{"formula": "mercury(II) selenide (HgSe)", "sg": "Pnma", "xc": "rev-vdW-DF2", "hole mass (harmonic mean over directions) [m_e]": 0.573, "expt.": "HgSe (zinc blende, F-43m): hole mass 0.78 m_e"}
{"formula": "ZnCoSr₂O₂S₂", "sg": "P3m1", "xc": "r2SCAN", "remark": "doubtful", "hole mass (harmonic mean over directions) [m_e]": 0.667}
{"formula": "Ba₃GeS₄", "sg": "P4/mmm", "xc": "r2SCAN", "hole mass (harmonic mean over directions) [m_e]": 0.385, "median energy of the optical transitions [eV]": 4.164}
{"formula": "ZnMg₅S₂Te₄", "sg": "P3m1", "xc": "PBEsol", "hole mass (harmonic mean over directions) [m_e]": 0.459, "shear modulus (Hill average) [GPa]": 14.30, "Young's modulus (Hill average) [GPa]": 38.63, "elastic constant C11 [GPa]": 67.27, "elastic constant C12 [GPa]": 32.09}
{"formula": "SnGeO4", "sg": "Cmmm", "case": "+1.2% biaxial strain in the (100) plane", "xc": "r2SCAN", "hole mass (harmonic mean over directions) [m_e]": 1.419, "energy relative to the unstrained cell [meV/atom]": 4.626, "mean in-plane stress, positive in tension [GPa]": 6.098}
{"formula": "SnPb₂SrTe₄", "sg": "P4/mmm", "case": "+0.75% shear, axes [110] and [001]", "xc": "r2SCAN", "hole mass (harmonic mean over directions) [m_e]": 0.174, "energy relative to the unstrained cell [meV/atom]": 0.082, "shear stress [GPa]": 0.098}
{"formula": "calcium scandium oxide (CaSc₂O₄)", "sg": "Fd3̄m", "xc": "PBEsol", "hole mass (harmonic mean over directions) [m_e]": 1.517, "shear modulus (Hill average) [GPa]": 50.77, "Young's modulus (Hill average) [GPa]": 136.3, "elastic constant C11 [GPa]": 181.6, "elastic constant C12 [GPa]": 124.8}
{"formula": "ordered AlTa₀.₅Nb₀.₅O₄", "sg": "P1̄", "xc": "PBEsol", "remark": "doubtful", "hole mass (harmonic mean over directions) [m_e]": 1.616}
{"formula": "disilver carbonate (Ag₂CO₃)", "sg": "P2₁/m", "case": "+1.5% [100] uniaxial strain", "xc": "LAK", "remark": "doubtful", "hole mass (harmonic mean over directions) [m_e]": 1.280}
{"formula": "C₂₆H₂₆S₂", "sg": "P1̄", "case": "under 4 GPa", "xc": "r2SCAN+rVV10", "remark": "doubtful", "hole mass (harmonic mean over directions) [m_e]": 1.118}
{"formula": "MgSnSSe", "case": "freestanding sheet, ε_biax = +1.5% in plane", "xc": "PBEsol", "hole mass (harmonic mean over directions) [m_e]": 1.288, "energy relative to the unstrained cell [meV/atom]": 4.104, "mean in-plane stress, positive in tension [N/m]": 1.353}
{"formula": "C4H12P10S8", "sg": "P-1", "case": "at 2 GPa", "xc": "rVV10", "hole mass (harmonic mean over directions) [m_e]": 0.583}
{"formula": "MgCN2", "sg": "R-3m", "case": "-3% uniaxial strain along [0001]", "xc": "r2SCAN+rVV10", "hole mass (harmonic mean over directions) [m_e]": 1.129, "energy relative to the unstrained cell [meV/atom]": 11.73, "uniaxial stress, positive in tension [GPa]": -11.22}
{"formula": "NaKRbP", "sg": "P6₃mc", "xc": "LDA", "hole mass (harmonic mean over directions) [m_e]": 1.004, "shear modulus (Hill average) [GPa]": 11.71, "Young's modulus (Hill average) [GPa]": 29.42, "elastic constant C11 [GPa]": 40.30, "elastic constant C12 [GPa]": 13.85}
{"formula": "RhRb₅TeO₂", "sg": "P4/mmm", "xc": "BEEF-vdW", "remark": "doubtful", "hole mass (harmonic mean over directions) [m_e]": 4.263}
{"formula": "SrTe₃", "sg": "P4̄2₁m", "xc": "PBEsol", "hole mass (harmonic mean over directions) [m_e]": 0.677, "shear modulus (Hill average) [GPa]": 21.36, "Young's modulus (Hill average) [GPa]": 53.53, "elastic constant C11 [GPa]": 53.64, "elastic constant C12 [GPa]": 32.46}